With SevenNet-l3i5 (machine-learned potential), we obtain for LaCu2BiO2Te2 [#99] a formation energy from the elements of -1.23 eV atom⁻¹.